DFT results

formula; space group; method; static permittivity
LaGaAlN3; #9; DFT (r2SCAN); 19